TaPt2S2Se4 (space group Cm), two-dimensional structure, 1L | v2-sregTM (remark: doubtful: the k-mesh, or the interpolation on it, may be too coarse) | DOS within ~0.2 eV of EF: 0.495 states/eV per atom
Mg2AuAg (space group Fm-3m), (110) surface, 9.2 Å film | TM | DOS within ~0.2 eV of EF: 0.385 states/eV per atom
Y4IrAg3 (110) (space group P4/mmm), 12.4 Å thick layer | PBEsol (remark: doubtful) | DOS within ~0.2 eV of EF: 0.756 states/eV per atom
Cu2Te (space group Cmcm) | r2SCAN+D3(BJ) | DOS within ~0.2 eV of EF: 0.404 states/eV per atom